{"formula": "Hf0.5Zr0.5O2:(V,N) in the polar Pca2₁ phase, 6.25% cation-site V and 3.12% anion-site N", "case": "no applied stress, one SQS realization with cell contents Hf15Zr15V2O62N2", "xc": "r2SCAN+rVV10", "mean Bader charge on V atoms [e]": 2.19, "mean Bader charge on Hf atoms [e]": 2.73, "mean Bader charge on Zr atoms [e]": 2.69, "mean Bader charge on O atoms [e]": -1.34, "mean Bader charge on N atoms [e]": -1.18}